crystal & space group & case & theory & remark & result \\
\hline
L12 MgAl₃ & - & in the unit cell of MgGa₃ & DFT (r2SCAN) & doubtful & mean Fermi velocity 13.41 10⁵ m/s \\
orthorhombic FeMg₂ & #63 & - & DFT (r2SCAN) & - & density of states within about 0.2 eV of the Fermi level 0.474 states/eV per atom; spin polarisation near the Fermi level -31.45 %; largest spin moment on one atom 2.884 μB \\
Nb3SeS8 & C2/m & - & MS-PBEl & doubtful: it includes the strain energy of another functional's geometry & formation energy -0.55 eV/atom \\
InGaAsSb & P4mm & -0.75% biaxial strain in the (001) plane & HISS+SOC & - & density of states within about 0.2 eV of the Fermi level 0.282 states/eV per atom; mean Fermi velocity 9.760 10⁵ m/s; energy relative to the unstrained cell 0.959 meV/atom; mean in-plane stress, positive in tension -0.812 GPa \\